* As1 Bi1 Sc2 Zr2 (space group I4mm): r²SCAN main component Vzz of the EFG tensor at Zr 1.77 ×10²¹ V/m², EFG asymmetry (Zr) 0.67, abs(CQ) for Zr 7.55 MHz, highest Zr NQR frequency 2.11 MHz, main component Vzz of the EFG tensor at Bi 8.16 ×10²¹ V/m², EFG asymmetry (Bi) 0.00
* Cr6 S8 U1 (space group R-3): r²SCAN main component Vzz of the EFG tensor at Cr -2.61 ×10²¹ V/m², EFG asymmetry (Cr) 0.29, abs(CQ) for Cr 9.46 MHz, highest Cr NQR frequency 4.80 MHz
* Ni1 Pt1 Sc2 (space group Amm2): r²SCAN main component Vzz of the EFG tensor at Ni -3.36 ×10²¹ V/m², EFG asymmetry (Ni) 0.06, abs(CQ) for Ni 13.1 MHz, highest Ni NQR frequency 6.58 MHz
* orthoferrite EuFeO3 (space group Pnma): r2SCAN+U main component Vzz of the EFG tensor at Fe 1.42 ×10²¹ V/m², EFG asymmetry (Fe) 0.37